Simulation summary

Compound & System & Theory & Remark & Result \\
\hline
TiN(100) (clean surface) & reaction pyridine → C5H4N* + H* (by C-H scission, with the H going to the surface's N), 1.16 nm² supercell & r2SCAN+rVV10 & this method missed its lab check on barriers; its electronic state is in doubt & activation barrier relative to the adsorbed state 1.40 eV; transition-state energy relative to the separated reactants 0.07 eV \\
ScF3(100) at its fivefold site & ligand transfer F* + HCl → Cl* + HF, which hands Cl to a top Sc atom (originally bonded to 5 F), 1.62 nm² surface cell & r2SCAN+rVV10 & - & new Cl–Sc bond length in the product 2.66 Å \\
H interstitial defect in amorphous InGaZnO4, cooling rate = 270 K/ps & averaged across samples & HISS & a learned potential made the glass; the activation energy is too high, to judge by measurements & long-range Em from the lowest-energy site in the +1 charge state 1.49 eV \\
first-order saddle point along the gas-phase silylation pathway from Ir(CH2CHCH2)(CO)3 + Si2H6 to Ir(SiH3)(CO)3 + SiH3CH2CHCH2 & step 2 of the 2-step singlet mechanism & ωB97X-D3(BJ) & - & r(Si–C) for the bond made in the reaction 2.11 Å; bond order (Mayer) of the Si–C bond formed on going from reactants to products 0.76 \\
monoclinic hafnium dioxide & mercury at the hafnium position, net spin moment: 1 μB for charge +1, 0 μB for charge 0 & r2SCAN & the host also self-traps holes; such energies were too low in their lab check & vertical photoionization energy for hole emission from charge state +1 1.62 eV \\
second transition state in the aqueous cleavage of the Si-Si bond of Si(SiH3)(OH)F-SiH3 (a cluster model of silicon) by OH⁻ & 3 further explicit waters, etchant at 1 mol/L, associative path; at this point: Si-Si breaks & B3LYP-D4/C-PCM & - & interatomic distance r(Si-Si) for the bond to the departing group 3.214 Å; abs(ν_imag) 58 cm^-1 \\
gas-phase reaction Te(OiPr)2 → Te(OiPr) + OiPr & - & ωB97M(2)//PBE0-D3(BJ) & not checked against measurements & DH_298 (bond dissociation enthalpy) 252.2 kJ/mol \\
bare Mo(110) & Cl atom (in Cl3Ti; bonded to Ti, and to 2 Mo of the surface; Cl-Ti 2.46 Å, Cl-surface Mo 2.56 to 2.87 Å) of the adsorbed product of the step TiCl4 → TiCl3* + Cl*, coverage 0.89 per nm² & RPBE ΔSCF on r2SCAN+rVV10 geometries & not checked against measurements; the product may have lower forms & ΔBE(Cl 2p3/2) vs. Cl bonded to Ti in TiCl4(g) (adsorbate-free surface work function Φ added) -2.20 eV \\
amorphous In-Ga-Zn oxide (In:Ga:Zn = 1:1:4) & H atom (neighbours Zn at 1.83 Å (which has 4 O), Zn at 2.09 Å (4 O); nearest O at 2.21 and 2.30 Å) with the most spin in its sphere at interstitial H (charge 0; as H on metal; nearest metals Zn at 1.8 Å, Zn at 2.1 Å, Ga at 2.4 Å, Zn at 2.4 Å and Zn at 2.9 Å) & r2SCAN & a learned potential made the glass; this form is never the stable one in HSE06 & isotropic part of the ¹H hyperfine tensor 981 MHz; principal hyperfine parameter Aii of ¹H (smallest in magnitude) 977 MHz; middle eigenvalue of the ¹H hyperfine matrix (ordered by magnitude) 983 MHz; ¹H A-tensor principal value (largest by absolute value) 984 MHz \\
H* on clean Re(0001) & 0.95 adsorbates per nm² & vdW-DF2 & the same calculation in r2SCAN+rVV10 missed its lab check & adsorption energy E_ads (negative = exothermic) -2.91 eV; E_ads (vs. ½ H2) -0.47 eV \\
amorphous In-Ga-Zn oxide (In:Ga:Zn = 3:1:1) & O atom (bonded to 2 In and 1 Ga; 2.53 Å from the defect) at interstitial H (charge -1; as a hydroxyl; nearest metals Ga at 2.5 Å, In at 2.7 Å, In at 3.0 Å, In at 3.0 Å and In at 3.3 Å) & HSE06 on r2SCAN geometries & such values missed their lab check; a learned potential made the glass; it may ionize in a larger cell; metals trap two of the electrons, and in HSE06 such forms are almost never as stable as charge +1; includes a lasting rearrangement of the glass; the sign means little, as η is near 1 & C_Q (e²qQ/h) of ¹⁷O 3.85 MHz \\
amorphous In-Ga oxide (In:Ga = 2:1) & Ga atom (bonded to 6 O; 3.77 Å from the defect) at interstitial H (charge -1; as a hydroxyl; nearest metals Ga at 2.3 Å, In at 2.6 Å, Ga at 2.7 Å, In at 3.0 Å and Ga at 3.5 Å) & r2SCAN & not checked against measurements; a learned potential made the glass; it may ionize in a larger cell; metals trap two of the electrons, and in HSE06 such forms are almost never as stable as charge +1; includes a lasting rearrangement of the glass; without the cell's charged background, about 0.2 eV higher per unit of positive charge; with the core hole its sign may differ & initial-state Ga 1s core-level shift (CLS) from the mean Ga binding energy in the defect-free film -0.01 eV; initial-state contribution to the Ga 1s binding energy shift, referenced to the same atom with no defect present 0.04 eV \\
gas-phase dissociative electron attachment e⁻ + cod → C8H11 (SMILES [CH]1/C=C\CC/C=C\C1) + H⁻ & parent molecule: 1,5-cyclooctadiene & CCSD(T)//ωB97X-D3(BJ) & not checked against measurements & thermodynamic threshold energy at 0 K 2.92 eV \\
hexagonal rhenium diboride & (0001) single crystal, transport along [11-20], fully diffuse surface scattering (p = 0) & r2SCAN + a Boltzmann size-effect model & not checked against measurements; its bulk resistivity comes from a calculation that missed its lab check & electrical resistivity as a 5 nm thin film at 295 K 22.1 μΩ·cm; electrical resistivity as a 10 nm thin film at 295 K 18.1 μΩ·cm; electrical resistivity as a 20 nm thin film at 295 K 15.6 μΩ·cm \\
the gas-phase reaction Hf(CH2SiMe3)Cl3 → HfCl3 + CH2SiMe3 & - & r2SCAN-D4//PBE0-D3(BJ) & not checked against measurements & DH_298 (bond dissociation enthalpy) 319.4 kJ/mol \\
water molecule taken up intact or as two OH groups by an amorphous oxide of indium, gallium and zinc in the atomic ratio 1:4:1 & at a site beside a void where it rests at charge 0 as two hydroxyls, with O bonded to Ga at 2.01 Å, In at 2.11 Å, and O bonded to Ga at 1.93 Å, In at 2.33 Å & HISS & a learned potential made the glass; not checked against measurements, and a related check on crystals missed; one site in one model & total energy of the two-hydroxyl configuration minus that of the molecular configuration -0.80 eV \\